First-principles data

Task: estimate the r²SCAN+rVV10 result for VSbP [P1, #1].
Answer: calculated energy band gap 0.00 eV